Calculated properties

Within DFT-r2SCAN, RuBi6O12 (P-1, #2) is found to have a net moment of 0.0 μB/atom.
Ga2Pt3Er (P63/mmc, #194) was studied in DFT-r2SCAN (remark: 4f moments left out), where its net moment equals 0.0 μB/atom.
Within DFT-HSE06, Al6Mg2CaO12 (P-6, #174) is found to have a net moment of 0.0 μB/atom.
Within DFT-HSE06, Pb16PdZr15O48 (R3) is found to have a net moment of 0.0 μB/atom.
Within DFT-r2SCAN, ZrLi2N2 (P-3m1, #164) is found to have a net moment of 0.0 μB/atom.
Within DFT-r2SCAN, Ni4Cu4GaAl7 (P4/mmm) is found to have a net moment of 0.0 μB/atom.
Within DFT-r2SCAN, In4Cu4PTe7 (F-43m, #216) is found to have a net moment of 0.0 μB/atom.
CuBi2O6 (I4/m, #87) was studied in DFT-r2SCAN (remark: the magnetic order is undecided), where its net moment equals 0.0 μB/atom.
Within HSE06+D3, Bi2GeS4 (R-3m) is found to have a net moment of 0.0 μB/atom.
Cr7FeN16 (P-6m2, #187) was studied in r2SCANh, where its net moment equals 0.1 μB/atom.
Al3O3(PO4) (P21/c) was studied in DFT-r2SCAN, where its net moment equals 0.0 μB/atom.
VFeMn2N4 (P4/mmm, #123) was studied in DFT-r2SCAN, where its net moment equals 0.2 μB/atom.
TaK3Se4 (Pmn21, #31) was studied in r2SCAN+rVV10, where its net moment equals 0.0 μB/atom.
Within r2SCAN+rVV10, HgMg3Te8 (R-3, #148) is found to have a net moment of 0.0 μB/atom.
Within DFT-r2SCAN, Ru4GdCsSi4 (P4/mmm, #123) (remark: the magnetic order is undecided) is found to have a net moment of 0.0 μB/atom.
ScGeTe (P4/nmm) was studied in DFT-r2SCAN, where its net moment equals 0.0 μB/atom.
Ba2H7B (P3m1, #156) was studied in r2SCAN+rVV10, where its net moment equals 0.0 μB/atom.
Within DFT-r2SCAN, Ir2W (Pbcm, #57) is found to have a net moment of 0.0 μB/atom.
Within DFT-r2SCAN, Ni2MnGa (I4/mmm) is found to have a net moment of 1.2 μB/atom. Measurements on Ni2MnGa (Fm-3m) find a saturation moment per atom of 1.05 μB.
Within r2SCAN+rVV10, Pb2Tl2Te3 (R-3m, #166) is found to have a net moment of 0.0 μB/atom.
SnGeO4 (Cmmm, #65) was studied in DFT-HSE06, where its net moment equals 0.0 μB/atom.
Within DFT-PBEsol, Sc3SbO7 (C2221, #20) is found to have a net moment of 0.0 μB/atom.
Within DFT-r2SCAN, FeCu5Y2Ba4O14 (Cmmm, #65) is found to have a net moment of 0.0 μB/atom.
Within DFT-r2SCAN, Mn2CoNi (Fm-3m) is found to have a net moment of 2.3 μB/atom.
Within DFT-r2SCAN, IrNi40CuTe32 (Pm, #6) (remark: the magnetic order is undecided) is found to have a net moment of 0.0 μB/atom.
Within DFT-r2SCAN, Ca2Na4GeSe2 (P-3m1, #164) is found to have a net moment of 0.0 μB/atom.
SnAcGe (Imma, #74) was studied in DFT-r2SCAN, where its net moment equals 0.0 μB/atom.
AlMg2Ac5Si2N10 (P21/m, #11) was studied in r2SCAN+rVV10, where its net moment equals 0.0 μB/atom.
AlGa3O6 (Ia-3, #206) was studied in DFT-r2SCAN, where its net moment equals 0.0 μB/atom.
Ta3WOs5Ir3Zn4 (R3m) was studied in DFT-r2SCAN, where its net moment equals 0.0 μB/atom.
Ba2Si5N8 (Pmn21) was studied in DFT-r2SCAN, where its net moment equals 0.0 μB/atom.
SnAuPt4CoCa (Pmmn, #59) was studied in DFT-r2SCAN, where its net moment equals 0.0 μB/atom.